DFT results

BeC4O4·4H2O (space group Cmcm)
functional: r²SCAN+rVV10 shifted to the HSE06 gap
refractive index n along [100] at λ = 589 nm: 1.76
n$_b$(589 nm): 1.43
refractive index for 589 nm light polarised parallel to the c-axis: 1.57

C$_{10}$H$_{20}$N$_4$O$_4$S (space group P$\bar{1}$)
functional: r²SCAN+rVV10 shifted to the HSE06 gap
n (λ = 589 nm, E at 31° to a): 1.56
refractive index at 589 nm at 20° to the c axis: 1.74
index of refraction at 589 nm along a principal axis tilted 40° from b: 1.82

C$_3$H$_5$N$_3$O$_2$ (space group Pna2$_1$)
functional: r²SCAN+rVV10 shifted to the HSE06 gap
refractive index n along [100] at λ = 589 nm: 1.76
n$_b$(589 nm): 1.70
refractive index for 589 nm light polarised parallel to the c-axis: 1.54

LiNb$_{13}$O$_{33}$ (lithium niobium oxide) (space group C2/m)
functional: r²SCAN shifted to the HSE06 gap
n (λ = 589 nm, E at 4° to a): 2.17
n$_b$(589 nm): 2.23
refractive index at 589 nm approximately along c*: 2.26

FrCr$_3$S$_5$ (francium chromium sulfide) (space group C2/m)
functional: r²SCAN shifted to the HSE06 gap
refractive index n along [100] at λ = 589 nm: 3.18
n(589 nm, E ⊥ ab): 3.30
n$_b$(589 nm): 3.50

Cl7 P1 (space group P$\bar{4}$2$_1$m)
functional: r²SCAN+rVV10 shifted to the HSE06 gap
refractive index for 589 nm light polarised normal to the c axis: 1.99
refractive index for 589 nm light polarised parallel to the c-axis: 1.83

indium monosulfide (InS) (space group Pnnm)
functional: r²SCAN shifted to the HSE06 gap
refractive index n along [100] at λ = 589 nm: 2.91
n$_b$(589 nm): 3.41
refractive index for 589 nm light polarised parallel to the c-axis: 2.83

Rb$_3$Hg$_2$Br$_7$ (rubidium mercury bromide) (space group Cmmm)
functional: r²SCAN+rVV10 shifted to the HSE06 gap
refractive index n along [100] at λ = 589 nm: 2.33
n$_b$(589 nm): 2.39
refractive index for 589 nm light polarised parallel to the c-axis: 2.42

NiAl2S4 (space group P4122)
functional: r²SCAN shifted to the HSE06 gap
refractive index for 589 nm light polarised normal to the c axis: 2.63
refractive index for 589 nm light polarised parallel to the c-axis: 2.57

Ba$_5$Ru$_2$O$_{10}$ (barium ruthenium oxide) (space group C222$_1$)
functional: r²SCAN shifted to the HSE06 gap
refractive index n along [100] at λ = 589 nm: 2.31
n$_b$(589 nm): 2.29
refractive index for 589 nm light polarised parallel to the c-axis: 2.45

BaTh2S5 (space group P21/c)
functional: r²SCAN+rVV10 shifted to the HSE06 gap
n (λ = 589 nm, E at 14° to a): 2.73
n$_b$(589 nm): 2.74
refractive index at 589 nm at 14° to the c axis: 2.76

Dy1 P2 Se6 Tl1 (space group P2$_1$)
functional: r²SCAN+rVV10 shifted to the HSE06 gap
n$_b$(589 nm): 3.04
n (λ = 589 nm, E at 16° to a): 3.04
refractive index at 589 nm at 17° to the c axis: 3.14